PET-MAD-S 1.6 (machine-learned potential) gives NbSiSb (No. 129) a lowest Γ-point phonon frequency excluding acoustic modes (imaginary reported as negative) of 117.2 cm⁻¹.
PBEsol gives AlScCO (No. 186) (ε_[1-100] = -1.6%, uniaxial) a lowest Γ-point phonon frequency excluding acoustic modes (imaginary reported as negative) of 120.6 cm⁻¹, a direction-averaged lattice contribution to the thermal conductivity at room temperature of 27.63 W/m·K, a lattice thermal conductivity perpendicular to the c axis at room temperature of 29.76 W/m·K, a lattice thermal conductivity parallel to c (300 K) of 23.36 W/m·K and a mean phonon thermal conductivity κ_ph at room temperature, excluding phonon-isotope scattering of 27.65 W/m·K.
r²SCAN gives Ag₂CuSr₃As₃ (No. 155) a lowest Γ-point phonon frequency excluding acoustic modes (imaginary reported as negative) of 69.70 cm⁻¹.
r2SCAN+rVV10 predicts that MoHfS₃Te (No. 156) (+1.6% equibiaxial strain in (0001)) has a lowest Γ-point phonon frequency excluding acoustic modes (imaginary reported as negative) of 23.35 cm⁻¹.
PBEsol gives Ti₂Sr₂Ba₂Te₇Se (No. 1) a lowest Γ-point phonon frequency excluding acoustic modes (imaginary reported as negative) of 26.71 cm⁻¹.
HSE06 predicts that Ga₃AlCaO₇ (No. 1) (ε_[010] = -1%, uniaxial) has a lowest Γ-point phonon frequency excluding acoustic modes (imaginary reported as negative) of 91.61 cm⁻¹.
PBEsol gives AgBaSi (No. 194) a lowest Γ-point phonon frequency excluding acoustic modes (imaginary reported as negative) of 59.89 cm⁻¹, a phonon-limited basal-plane resistivity at room temperature of 25.02 uOhm cm, a ρ_ph(300 K) along c of 146.3 uOhm cm, an e-ph coupling constant of 0.485 and an electronic mean free path at room temperature of 4.399 nm.
r²SCAN gives MgCd₄S₄Se (No. 160) ((11-20) biaxial strain, ε_∥ = +2.4%, ε_⊥ = 0) a lowest Γ-point phonon frequency excluding acoustic modes (imaginary reported as negative) of 30.49 cm⁻¹.
PBEsol predicts that MgRhRuTi (No. 216) has a lowest Γ-point phonon frequency excluding acoustic modes (imaginary reported as negative) of 182.7 cm⁻¹, an e-ph coupling constant of 0.306 and an electronic mean free path at room temperature of 8.328 nm.
HISS predicts that AlCuPtZr (No. 216) has a lowest Γ-point phonon frequency excluding acoustic modes (imaginary reported as negative) of 91.78 cm⁻¹.
HISS gives Al₂YSc₂N₅ (No. 160) (+3% equibiaxial strain in (0001)) a lowest Γ-point phonon frequency excluding acoustic modes (imaginary reported as negative) of 93.33 cm⁻¹.
PBEsol predicts that BiRhSe (No. 198) has a lowest Γ-point phonon frequency excluding acoustic modes (imaginary reported as negative) of 74.95 cm⁻¹, a direction-averaged lattice contribution to the thermal conductivity at room temperature of 11.42 W/m·K and a mean phonon thermal conductivity κ_ph at room temperature, excluding phonon-isotope scattering of 11.60 W/m·K.
HSE06 predicts that Au₃Ge (No. 221) has a lowest Γ-point phonon frequency excluding acoustic modes (imaginary reported as negative) of 45.27 cm⁻¹.
HSE06 gives In3AlP4 (I-42m) (on the lattice of In3AlAs4) a lowest Γ-point phonon frequency excluding acoustic modes (imaginary reported as negative) of 83.65 cm⁻¹.
r²SCAN gives Ta₃NaRb₂O₉ (No. 164) a lowest Γ-point phonon frequency excluding acoustic modes (imaginary reported as negative) of -93.51 cm⁻¹, a mean electronic dielectric constant ε_∞ of 4.995, a directionally averaged long-wavelength refractive index of 2.235 and a birefringence (n_e − n_o) of -0.004.
PBEsol gives Sn₂AuCa₃ (No. 123) a lowest Γ-point phonon frequency excluding acoustic modes (imaginary reported as negative) of 54.53 cm⁻¹.
HSE06 gives Ti₂LaSi₂N (No. 139) a lowest Γ-point phonon frequency excluding acoustic modes (imaginary reported as negative) of 100.4 cm⁻¹.
PBEsol predicts that CaK₂Cl₄ (No. 12) (+2% equibiaxial strain in (010)) has a lowest Γ-point phonon frequency excluding acoustic modes (imaginary reported as negative) of 70.70 cm⁻¹, a mean electronic dielectric constant ε_∞ of 2.587 and a directionally averaged long-wavelength refractive index of 1.609.
PET-OMat-S (machine-learned potential) gives Pd₂CuMg (No. 123) (lattice parameters set to MgPtPd₂ values) a lowest Γ-point phonon frequency excluding acoustic modes (imaginary reported as negative) of 108.1 cm⁻¹.
PBEsol predicts that SnZnAuCuSe₄ (No. 82) has a lowest Γ-point phonon frequency excluding acoustic modes (imaginary reported as negative) of 23.96 cm⁻¹.
HSE06 predicts that AlCu₄Sc (No. 216) has a lowest Γ-point phonon frequency excluding acoustic modes (imaginary reported as negative) of 88.17 cm⁻¹.
PBEsol gives ZrMoZn6 (P4/mmm) a lowest Γ-point phonon frequency excluding acoustic modes (imaginary reported as negative) of -25.18 cm⁻¹.
PBEsol gives dilithium peroxide (No. 62) a lowest Γ-point phonon frequency excluding acoustic modes (imaginary reported as negative) of 88.83 cm⁻¹.
HSE06 gives Y6AlGaN2 (Fm-3m) (+6.75% shear strain between [110] and [001]) a lowest Γ-point phonon frequency excluding acoustic modes (imaginary reported as negative) of 44.64 cm⁻¹.